Computed values

Crystal  Symmetry  System  Theory  Remark  Result
(1 0 1)-oriented VSb2 surface  No. 140  10.5 Å thick  LDA  -  work function φ 4.50 eV
Al6GaIn  No. 71  -  PBE  -  density of states within about 0.4 eV of the Fermi energy 0.404 states/eV per atom
Ni7PtGeSi3  Pm  -  PET-OMat-S (machine-learned potential)  -  heat of formation -0.49 eV/atom
NiPt3SiGe3  No. 6  platinum-site palladium (next to 4 Ge, 4 Pt and 2 Si), 16.7% Pd doping  r2SCAN+rVV10  -  density of states within about 0.4 eV of the Fermi energy 0.276 states/eV per atom
(1 0 0)-oriented VTiO4 surface  No. 119  5.7 Å thick  LDA  -  density of states within about 0.2 eV of the Fermi energy 0.366 states/eV per atom; electron spin polarization in an energy window around E_F 82.03 %; highest spin moment of any atom 0.790 μ_B
galena (PbS)  Fm-3m  (001) surface, 9.0 Å film  CHGNet 0.3.0 (machine-learned potential)  -  surface energy per unit area 0.11 J m⁻²
MoWMg2O8  No. 5  -  RPBE  doubtful  directional harmonic mean hole mass ⟨1/m_h*⟩⁻¹ 1.471 m0
TiHfSnSr3O9  No. 38  -  PBE  doubtful: it includes the strain energy of another functional's geometry  E_mix (ref. Sr3SnTi2O9 and Sr3SnHf2O9, both Cmmm) 2.266 meV atom⁻¹